Formula & Case & Theory & Remark & Result \\
\hline
CHF$_{3}$/a-HfO$_{2}$ (6.7 F nm⁻²) & non-dissociative adsorption, θ = 0.84 nm⁻² & rev-vdW-DF2//r2SCAN+rVV10 & not checked against measurements; one small patch, and a learned potential made the glass; the surface is metastable, as it has a lower form & adsorbate binding energy E$_{b}$ (more negative = stronger binding) -0.49 eV \\
elementary step AlClI* + * → AlI* + Cl* on Ni$_{2}$Al$_{3}$(10$\bar{1}$1) with Al termination & - & harmonic transition-state theory on r2SCAN+rVV10//rev-vdW-DF2 & the same calculation in rev-vdW-DF2 missed its lab check on barriers & log10(k$_{f}$/s⁻¹) at 200 °C 10.3; log10(k$_{f}$/s⁻¹) at 300 °C 10.6; log10(k$_{f}$/s⁻¹) at 400 °C 10.9; common logarithm of the rate constant of the back reaction in s⁻¹ per site, at 300 °C and unit coverages 6.4 \\
In-Zn-O in the amorphous phase (In:Zn at. ratio 1:5) & Zn atom (bonded to 4 O at 1.92 to 2.07 Å) (the higher in coupling of 2 such), no defects, quench #6 & LAK on r2SCAN geometries & such values missed their lab check; a learned potential made the glass & ⁶⁷Zn C_Q 26.1 MHz \\
cubic perovskite SrTiO$_{3}$ & iridium substitutional on titanium (IrTi), μ$_{i}$ = μ$_{i}$(pure element) for every species & rev-vdW-DF2 with HSE06 band edges & not checked against measurements & defect formation enthalpy with the Fermi energy at midgap 7.71 eV; most stable charge state with the Fermi level at midgap 1 e \\